When Mg2CdHgTe4 (P3m1) is calculated with TASK, the electron effective mass m* is 0.14 m0.
When Ga3AlBAs5 (R3m, no. 160) is calculated with r²SCAN (remark: doubtful: the gap is so narrow that the bands may be inverted), the electron effective mass m* is 0.09 m0.
When Ba3Sr3AsP2Br3 (Cm, no. 8) is calculated with PBEsol+D3(BJ) (remark: doubtful), the electron effective mass m* is 0.41 m0.
We ran PBEsol on SrPtO3 (Imma) (remark: doubtful: the gap is so narrow that the bands may be inverted) and found that its electron effective mass m* is 2.16 m0.
We ran LDA on Sn2HgO2Cl2 (C2/m, no. 12) and found that its electron effective mass m* is 0.54 m0.
We ran r2SCAN+rVV10 on Rb2TiCl4Br2 (I4/mmm, no. 139) (remark: doubtful) and found that its electron effective mass m* is 2.15 m0.
We ran r²SCAN on PbBi2HfO6 (R3, no. 146) and found that its electron effective mass m* is 0.85 m0.
When MgLuCuP2 (P3m1, no. 156) is calculated with r²SCAN (remark: doubtful: the gap is so narrow that the bands may be inverted), the electron effective mass m* is 0.39 m0.
When HfTeCl2 (R3m, no. 160) is calculated with rev-vdW-DF2, the electron effective mass m* is 0.81 m0.
We ran HSE06+D3(BJ) on CuZnCl3 (Cmc2_1, no. 36) and found that its electron effective mass m* is 0.36 m0.
We ran optB88-vdW on CdPb4Te5 (I4/mmm, no. 139) (remark: doubtful: the gap is so narrow that the bands may be inverted) and found that its electron effective mass m* is 0.15 m0.
When HfPb2GeO8 (Imm2, no. 44) is calculated with r²SCAN, the electron effective mass m* is 0.20 m0.